(0001) Li₂AgGe surface (R3̄m, rhombohedral), 14.4 Å film
functional: PBE
total density of states (TDOS) at E_F: 0.151 states/eV per atom

(100) Co₂NiSi₆ surface (I4/mmm, tetragonal), 3.8 Å film
functional: PBE
total density of states (TDOS) at E_F: 0.469 states/eV per atom

(010) PtNiGeSi surface (Pmc2₁, orthorhombic), 11.9 Å film
functional: PBEsol
total density of states (TDOS) at E_F: 0.499 states/eV per atom

(100) gamma-TiCu surface, 4.6 Å film
functional: WC
total density of states (TDOS) at E_F: 0.911 states/eV per atom

LaB5C (P4mm), (110) surface, 8.8 Å film
functional: r2SCAN+SOC
total density of states (TDOS) at E_F: 0.124 states/eV per atom

RuAg₂ (Fm3̄m, cubic)
functional: PBEsol
total density of states (TDOS) at E_F: 0.431 states/eV per atom
average v_F: 2.662 10⁵ m/s
spin polarization P close to the Fermi level: -45.48 %
largest on-site spin moment: 1.691 μ_B

CuNi₂I₆ (C2/m, monoclinic), two-dimensional (2D) nanosheet, 2 layers
functional: PBE+D3(BJ)
remark: not the ground state
total density of states (TDOS) at E_F: 0.594 states/eV per atom
spin polarization P close to the Fermi level: 56.84 %
largest on-site spin moment: 1.154 μ_B

(112̄0) NbSiC₂ surface (R3m, rhombohedral), 8.0 Å film
functional: PBEsol
total density of states (TDOS) at E_F: 0.260 states/eV per atom

HfSeTe (P3m1, trigonal), two-dimensional (2D) nanosheet, 3 layers
functional: PBE
total density of states (TDOS) at E_F: 0.221 states/eV per atom

(010) ZrTa surface (Cmmm, orthorhombic), 11.9 Å film
functional: r2SCAN+D3(BJ)-ATM+SOC
total density of states (TDOS) at E_F: 1.400 states/eV per atom

HfTiGe₂ (P2₁/m, monoclinic)
functional: r2SCAN+SOC
total density of states (TDOS) at E_F: 0.174 states/eV per atom

Ni₂GeSi (Pmc2₁, orthorhombic)
functional: PBEsol
total density of states (TDOS) at E_F: 0.281 states/eV per atom

rock-salt TiN (Fm-3m), (110) surface, 5.9 Å film
functional: r²SCAN
total density of states (TDOS) at E_F: 0.478 states/eV per atom

(110) RuCuAl₂ surface (P4/mmm, tetragonal), 6.4 Å film
functional: PBE
remark: doubtful
total density of states (TDOS) at E_F: 0.399 states/eV per atom

(010) Ni₂GaAs surface (Pmn2₁, orthorhombic), 10.9 Å film
functional: LDA
remark: doubtful
total density of states (TDOS) at E_F: 0.420 states/eV per atom

(001) Ir₂Al₉ surface (P2₁/c, monoclinic), 4.4 Å film
functional: r²SCAN
total density of states (TDOS) at E_F: 0.456 states/eV per atom

InBP2 (R3m)
functional: PBEsol
total density of states (TDOS) at E_F: 0.089 states/eV per atom

TiSSe (P-3m1), sheet, 4 layers
functional: PBE+D3(BJ)
total density of states (TDOS) at E_F: 0.206 states/eV per atom

RuCo2 (P-3m1)
functional: LDA
remark: not the ground state
total density of states (TDOS) at E_F: 1.439 states/eV per atom
average v_F: 3.284 10⁵ m/s
spin polarization P close to the Fermi level: -16.99 %
largest on-site spin moment: 1.189 μ_B

TaTiSi2, (010) film, about 10 Å thick (on the ordered crystal's own axes), with Hf for the outermost Ta
functional: LDA
total density of states (TDOS) at E_F: 0.705 states/eV per atom

AgSe (C2/c, monoclinic)
functional: PBEsol
total density of states (TDOS) at E_F: 0.422 states/eV per atom
average v_F: 6.325 10⁵ m/s

Mn2GaAl (Pmmm), (110) surface, 8.7 Å film
functional: r²SCAN
total density of states (TDOS) at E_F: 0.460 states/eV per atom
largest on-site spin moment: 3.565 μ_B

(110) Zr₂CN surface (P4/mmm, tetragonal), 9.2 Å film
functional: r²SCAN
total density of states (TDOS) at E_F: 0.182 states/eV per atom

(010) CaHfSi₂ surface (Amm2, orthorhombic), 8.0 Å film
functional: rVV10
total density of states (TDOS) at E_F: 0.681 states/eV per atom

(100) TiNbS₄ surface (Cmmm, orthorhombic), 12.5 Å film
functional: PBE
total density of states (TDOS) at E_F: 0.575 states/eV per atom

1T-platinum diselenide (P3̄m1, trigonal)
functional: PBE+D3(BJ)
total density of states (TDOS) at E_F: 0.278 states/eV per atom
average v_F: 3.986 10⁵ m/s

(100) Ti₂NiSn surface (Ama2, orthorhombic), 6.8 Å film
functional: PBE
remark: doubtful
total density of states (TDOS) at E_F: 1.243 states/eV per atom

YAl2Si2 (P-3m1), (11-20) surface, 4.2 Å film
functional: WC
remark: doubtful
total density of states (TDOS) at E_F: 0.410 states/eV per atom

NiCu (P4/nmm), (001) surface, 14.1 Å film
functional: PBEsol
total density of states (TDOS) at E_F: 1.320 states/eV per atom
spin polarization P close to the Fermi level: -67.20 %
largest on-site spin moment: 0.423 μ_B

MnCo2 (P-3m1), (0001) surface, 11.9 Å film
functional: LDA
remark: doubtful
total density of states (TDOS) at E_F: 1.588 states/eV per atom

(111) β-cobalt surface, 4.0 Å film
functional: WC
total density of states (TDOS) at E_F: 0.738 states/eV per atom
spin polarization P close to the Fermi level: -57.05 %
largest on-site spin moment: 1.716 μ_B

(101̄0) lutetium monosulfide surface (P6₃/mmc, hexagonal), 9.4 Å film
functional: vdW-DF2
total density of states (TDOS) at E_F: 0.625 states/eV per atom